Computed values

When ZrTaW2C4 (C2/m, #12) is calculated with MS2 (remark: doubtful: it includes the strain energy of another functional's geometry), the formation energy is -0.30 eV per atom. When CoAg3Au2Sn8 (Pm) is calculated with PBEsol, the formation energy is -0.08 eV per atom. When ordered Sr0.5Ca0.5Lu2O4 (Amm2, #38) is calculated with r2SCAN, the formation energy is -3.65 eV per atom. We ran PBEsol on Sn5Si4C3 (Pm, #6) and found that its formation energy is 0.49 eV per atom. When LiTi3O6 (Cm, #8) is calculated with MS-B86bl (remark: doubtful: it includes the strain energy of another functional's geometry), the formation energy is -2.82 eV per atom. We ran r²SCAN+rVV10 on GeSc2Te4 (R-3m, #166) and found that its formation energy is -0.36 eV per atom. We ran vdW-DF-cx on MoSn2S5Se (Cm, #8) (remark: doubtful: it includes the strain energy of another functional's geometry) and found that its formation energy is -0.55 eV per atom. When HfSnS3Se (Pm) is calculated with vdW-DF2 (remark: doubtful: this method may have relaxed the cell to another structure than the given one), the formation energy is -0.97 eV per atom. We ran MS-B86bl on C3H5AuClN (P21/m) (remark: doubtful: it includes the strain energy of another functional's geometry) and found that its formation energy is -0.06 eV per atom. We ran SevenNet-0 (machine-learned potential) on Cu8Al3 (C2/m) and found that its formation energy is -0.21 eV per atom. When InAl5SbAs5 (P3m1) is calculated with PBEsol, the formation energy is -0.31 eV per atom. We ran PBEsol on Tl2MnFCl3 (Immm, #71) (remark: not the ground state) and found that its formation energy is -1.27 eV per atom. When LaAuGe (P63mc, #186) is calculated with PBEsol, the formation energy is -0.90 eV per atom. When La5YSb6 (C2/m) is calculated with r2SCAN, the formation energy is -1.51 eV per atom. We ran PET-OMat-S (machine-learned potential) on Co2Ga2Sn (P-3m1, #164) and found that its formation energy is -0.15 eV per atom. When Pb3SnSe3Te (Amm2) is calculated with SCAN, the formation energy is -0.49 eV per atom.